1. the first transition state in the aqueous cleavage of the Si-O bond of SiH(OSiH3)2-OSiH3 (a cluster model of hydrogen silsesquioxane) by H3PO4, 3 further explicit waters, etchant at 1 mol/L, associative path; at this point: Si-O forms: ωB97M-V/SMD//B3LYP-D4 Si-O Wiberg bond order (bond to the leaving group) 0.68, intrinsic atomic orbital charge on the central Si 1.62 e, intrinsic atomic orbital charge on the leaving O -0.99 e, Si-O Wiberg bond order (forming bond) 0.25
2. Al (Fm-3m), cleavage through a sheet of Cr on Al sites in the (111) plane, 3.63 Cr per nm² or 1 per 4 primitive cells of the plane, neutral cell, cut between atomic planes 2.30 Å apart: r²SCAN (remark: this method missed its lab check) change in the relaxed work of separation per Cr atom (its segregation energy from the crystal to the new surface, negative if it embrittles) 0.16 eV, relative change in the relaxed work of separation (from the pure crystal's) 5.0 %
3. gas-phase reaction ZrCp(OtBu)3 → ZrCp(OH)(OtBu)2 + Me2C=CH2: transition-state theory on ωB97M-V//PBE0-D3(BJ) (remark: not checked against measurements) log10 of the high-pressure rate constant in s⁻¹ (200 °C) -15.0, log10 of the high-pressure rate constant in s⁻¹ (300 °C) -10.1, log10 of the high-pressure rate constant in s⁻¹ (400 °C) -6.7
4. osmium monosilicide (OsSi) (#221), Si_i: RPBE + defect scattering theory (remark: not checked against measurements; a host atom left its site as it relaxed; spin-orbit coupling would change it) residual resistivity in the dilute limit 14.8 μΩ cm per at.%
5. the reaction SiH3Cl* → SiH3* + Cl* on Si-terminated tetragonal MoSi2(112): rev-vdW-DF2 Si-Cl distance in the transition state (breaking bond) 2.28 Å, magnitude of the transition state's imaginary frequency (rigid slab) 156 cm-1, net Bader charge on the adsorbate in the transition state -0.17 e, zero-point correction to the forward barrier -0.03 eV
6. gas-phase dissociative ionization e⁻ + Si(iBu)F2 → SiF2⁺ + iBu + 2 e⁻: PBE0-D3(BJ)//ωB97X-D3(BJ) (remark: not checked against measurements) thermochemical threshold energy at 0 K 12.40 eV
7. amorphous In-Ga oxide (In:Ga = 1:5), Ga atom (bonded to 4 O at 1.84 to 1.88 Å) (the lower in coupling of 2 such), defect-free, quenched sample 1: r²SCAN (remark: such values missed their lab check; a learned potential made the glass) quadrupole coupling C_Q of ⁷¹Ga 13.1 MHz, field-gradient asymmetry η 0.52
8. clean Ru(0001) surface versus an a-HfO2 surface with 6.7 OH groups per nm², initial uptake of tetrakis(dimethylamido)hafnium after the inhibitor trimethylamine (100 Pa; a full layer wherever it stays), under 10 Pa of precursor: transition-state theory on optB88-vdW//r²SCAN+rVV10 (no better than guessing on published processes) (remark: r2SCAN+rVV10 missed its lab check on sticking probabilities; first steps on ideal surfaces, not a film's selectivity; one patch of a glass that a learned potential made; this approach missed its lab check on selectivity; uptake on Ru(0001) may be too high) log10 of the uptake rate on Ru(0001) over that on HfO2 (150 °C) -15.1, log10 of the uptake rate on Ru(0001) over that on HfO2 (250 °C) -14.2, log10 of the uptake rate on Ru(0001) over that on HfO2 (350 °C) -13.6
9. splitting of Ti(NH)Cl4* into TiCl4* + NH* on the mixed nitrogen/titanium-terminated TiN(100) surface: optB88-vdW//rev-vdW-DF2 (remark: this method puts whole depositions too far uphill) reaction energy (each species adsorbed separately) 0.27 eV
10. (110) MgF2, reaction Mg(CO)* + 2 F* → Mg vacancy + MgF2(CO)(g) at a top Mg atom (originally bonded to 5 F), 1.58 nm² surface cell: r²SCAN+rVV10 (remark: not checked against measurements) desorption energy of the etch product 6.29 eV
11. an isolated pair of neutral Ru and Pb atoms, lowest electronic state found, spin-unrestricted: scalar-relativistic r²SCAN expectation value of S² (1.5 Å apart) 0.00, expectation value of S² (1.6 Å apart) 0.33, expectation value of S² (1.8 Å apart) 2.04, expectation value of S² (2 Å apart) 2.05, expectation value of S² (2.2 Å apart) 2.15, expectation value of S² (2.4 Å apart) 2.40
12. amorphous ZrO2 on amorphous Al2O3, O atom (bonded to 2 Al at 1.84 to 1.92 Å and 1 Zr at 2.10 Å; 2.2 Å from the defect's centre; 0.4 Å into the amorphous Al2O3 from the interface) at an O vacancy (charge +2; 0.6 Å into the amorphous ZrO2 from the interface) in a stack: PBEsol ΔSCF on HSE06 geometries (remark: atoms' shifts narrowly missed their lab check; one small model of the interface; includes a wider rearrangement of the stack; includes this model's interface dipole) core-level O 1s binding-energy shift (relative to the mean line inside the amorphous ZrO2 without the defect) 1.95 eV, initial-state part of the O 1s shift (relative to the mean line inside the amorphous ZrO2 without the defect) 1.33 eV, final-state (screening) part of the O 1s shift (relative to the mean line inside the amorphous ZrO2 without the defect) 0.62 eV
13. bare C54-TiSi2(001), F atom (bonded to C, and to Ti of the surface) of intact adsorbed hexafluoroacetylacetone (enol), coverage 0.64 per nm²: PBEsol ΔSCF on r²SCAN+rVV10 geometries (remark: not checked against measurements; the thin slab distorts; the surface is metastable, as it has a lower form) core-level F 1s binding-energy shift (relative to F bonded to C in gaseous Hhfac, 1.34 Å from its heavy neighbour, after adding the adsorbate-free surface's work function) -2.38 eV
14. gaseous MoCl5 in the saturated vapor over solid Mo2Cl10, C2/m molecular crystal with 3 formula units in the primitive unit cell: PBE0-D4//rev-vdW-DF2 (remark: the same calculation in rev-vdW-DF2 missed its lab check on differences between like compounds; melting and decomposition are ignored; the crystal's vibrations may need more k-points; the crystal's electronic state is unsure) mole fraction (at the temperature where the vapor pressure is 1 Torr) 1
15. polar o-HfO2 co-doped with cation-site Nb (6.25%) and anion-site N (3.12%), unstressed, one Hf30Nb2O62N2 SQS, uniform polarization inversion, SA-type oxygen displacement across the cation planes, Pbcm structure on the path: r²SCAN+rVV10 (remark: not checked against measurements) switching barrier 162.4 meV per formula unit, energy of the reversed state relative to the start, with the dopants left in place 6.7 meV per formula unit, spontaneous polarization (half the charge switched along c) 67.6 μC/cm²
16. α-cristobalite SiO2(101) terminated by 4.9 non-geminal single silanol groups per nm², reaction O-H* + PO(OMe)3 → O-PO(OMe)2* + MeOH (first ligand exchange), 1.63 nm² surface cell: transition-state theory on ωB97M-V//r²SCAN+rVV10 (remark: r2SCAN+rVV10 missed its lab check on barriers) log10 of the rate of crossing the barrier in s⁻¹ (from the gas at 1 Torr, per free site, 200 °C) -10.8, log10 of the rate of crossing the barrier in s⁻¹ (from the gas at 1 Torr, per free site, 300 °C) -9.2, log10 of the rate of crossing the barrier in s⁻¹ (from the gas at 1 Torr, per free site, 400 °C) -8.0, log10 of the rate constant of crossing the barrier in s⁻¹ (from the adsorbed state, 100 °C) -14.9, log10 of the rate constant of crossing the barrier in s⁻¹ (from the adsorbed state, 200 °C) -9.3, log10 of the rate constant of crossing the barrier in s⁻¹ (from the adsorbed state, 300 °C) -5.7
17. MoBr4 adsorbed on Mo(321): optB88-vdW//rev-vdW-DF2 (remark: the same calculation in rev-vdW-DF2 missed its lab check) adsorption energy (negative if bound) -6.47 eV, formation energy (against Mo(s), HBr(g) and H2(g)) -7.63 eV
18. gas-phase dissociative ionization e⁻ + nHexNH2 → CH3CH2CH2CH2CH2CH2NH⁺ (rearranged) + H + 2 e⁻, parent molecule: hexylamine: r²SCAN-D4//ωB97X-D3(BJ) thermochemical threshold energy at 0 K 9.23 eV
19. gas-phase dissociation SnMe2Br2 → SnMeBr2 + CH3: B2GP-PLYP-D3(BJ)//ωB97X-D3(BJ) (remark: not checked against measurements) bond dissociation energy at 0 K 2.79 eV
20. Al8 Mo3 (#12), Al_Mo, Mo 2a site, β = 101°: RPBE + dilute-defect thermodynamics (remark: not checked against measurements) effective formation energy at low temperature (stoichiometric crystal) 2.71 eV
21. amorphous mixed oxide of indium, gallium and zinc in the atomic proportions 4:2:3, O atom (neighbours Ga at 1.82 Å (which has 4 O), Ga at 1.83 Å (4 O), In at 2.20 Å (6 O)), undefected host, quenched structure no. 3, broadening width 1 eV, energies corrected to reproduce the experimental peak in ZnO: r²SCAN with half a core hole (remark: not checked against measurements; a learned potential made the glass) peak cross-section of the O K-edge absorption (1st of 3 peaks) 1.10 Mb, peak cross-section of the O K-edge absorption (2nd of 3 peaks) 0.93 Mb, peak cross-section of the O K-edge absorption (3rd of 3 peaks) 0.87 Mb
22. w-aluminium nitride, N_Al, charge +2, C3v symmetry, atom: the defect's N, with 4 N as neighbours: r²SCAN on-site force constant (stiffest axis, with all other atoms held) 21.2 eV/Å², on-site force constant (middle axis, with all other atoms held) 20.0 eV/Å², on-site force constant (softest axis, with all other atoms held) 19.9 eV/Å²
23. amorphous Ga-Zn oxide (Ga:Zn = 1:5), O atom (neighbours Ga at 1.85 Å (which has 4 O), Zn at 1.90 Å (3 O), Zn at 1.98 Å (4 O); 3.45 Å from the defect) at an O vacancy holding one H (charge 0; as H on metal; the missing O was bonded to 4 Zn; nearest metals Zn at 1.9 Å, Zn at 1.9 Å, Zn at 1.9 Å, Zn at 2.7 Å and Zn at 2.9 Å): HSE06 on r²SCAN geometries (remark: a learned potential made the glass; it may ionize in a larger cell; this form is never the stable one in HSE06) net s spin on the atom (in its PAW sphere) 0.007 electrons, net p spin on the atom (in its PAW sphere) 0.062 electrons
24. D019 Al3Y (P63/mmc): r²SCAN + SOC + Boltzmann transport (remark: the same calculation in r2SCAN missed its lab check) phonon-limited resistivity at 295 K (along a) 22.9 μΩ cm, phonon-limited resistivity at 295 K (along c) 9.26 μΩ cm, phonon-limited resistivity at 295 K (averaged over directions) 15.4 μΩ cm
25. reaction Ru(EtCp)2* → Ru(cyclo[C(CHCH3)CHCHCHCH])(EtCp)* + H* on Ru(0001): rev-vdW-DF2 C-H distance in the transition state (breaking bond) 1.45 Å, magnitude of the transition state's imaginary frequency (rigid slab) 849 cm-1, net Bader charge on the adsorbate in the transition state -0.06 e, zero-point correction to the forward barrier -0.14 eV
26. free pair of neutral cadmium and mercury atoms, head-on approach along the lowest potential curve found, at the stated c.m. energy: scalar-relativistic Hartree-Fock (remark: not checked against measurements) distance of closest approach (at 1 eV) 2.592 Å, distance of closest approach (at 3 eV) 2.222 Å, distance of closest approach (at 10 eV) 1.877 Å, distance of closest approach (at 30 eV) 1.588 Å, distance of closest approach (at 100 eV) 1.289 Å, distance of closest approach (at 300 eV) 1.020 Å
27. hafnium-doped zinc blende AlN, 18.8% of cation sites, with vacancy compensation on 6.25% of cation sites, relaxed lattice parameters and positions (zero stress), one Al36Hf9N48 SQS, no configurational averaging: PBEsol (remark: not checked against measurements) energy relative to the wurtzite phase 89.8 meV per formula unit
28. amorphous mixed oxide of indium, gallium and zinc in the atomic proportions 5:1:6, O atom (bonded to 2 In and 2 Zn at 1.97 to 2.12 Å), melt-quench model no. 3, without defects: r²SCAN (remark: such values missed their lab check; a learned potential made the glass) quadrupole coupling C_Q of ¹⁷O -2.98 MHz, field-gradient asymmetry η 0.47
29. free pair of neutral sodium and gallium atoms, lowest-energy electronic solution found, interaction potential in units of the bare nucleus–nucleus Coulomb energy: scalar-relativistic r²SCAN (remark: not checked against measurements) screening function (0.15 Å apart) 0.347, screening function (0.2 Å apart) 0.266, screening function (0.25 Å apart) 0.212, screening function (0.3 Å apart) 0.167, screening function (0.35 Å apart) 0.132, screening function (0.4 Å apart) 0.105
30. gaseous MoHF3⁺, doublet, cation of: trifluorohydridomolybdenum: ωB97X-D3(BJ) Hirshfeld charge on the Mo atom 1.25 e, Hirshfeld charge on the H atom 0.02 e, least positive Hirshfeld charge on one F atom -0.11 e, most positive Hirshfeld charge on one F atom -0.08 e, Hirshfeld spin population on the Mo atom 0.84, Hirshfeld spin population on the H atom 0.01
31. CO adsorbate on an a-Si2N2O slab (areal densities in nm⁻²: NH2 = 1.7, OH = 3.4, NH = 3.4), coverage 0.85 per nm², reacted: CH2NO (with NH2 from the surface, on Si): HSE06-D3//r²SCAN+rVV10 (remark: not checked against measurements; one small patch, and a learned potential made the glass; the surface is metastable, as it has a lower form; other products may be lower) reactive adsorption energy from the gas (negative if exothermic) -0.43 eV
32. corundum-type gallia, P_O: HSE06 distance from the P atom to its nearest neighbour, O (charge +7) 1.52 Å, displacement of the P atom from the lattice site (charge +7) 2.23 Å, distance from the P atom to its nearest neighbour, O (charge +5) 1.53 Å, displacement of the P atom from the lattice site (charge +5) 1.37 Å, distance from the P atom to its nearest neighbour, O (charge +4) 1.60 Å, displacement of the P atom from the lattice site (charge +4) 1.37 Å